Q: What does r2SCAN give for interstitial O near the interface of SiO2 on 4H-SiC(1-100) (0.0 Å into the 4H-SiC from interface 2, bonded to 1 C + 1 Si at charge +1, bonded to 2 Si at charge -2, Fermi level at the VBM of 4H-SiC, against O2 molecules) (remark: one site in one model; not checked against measurements)?
A: The defect formation energy E_f for q = +1 is -0.51 eV and the defect formation energy E_f for q = 0 is -0.68 eV.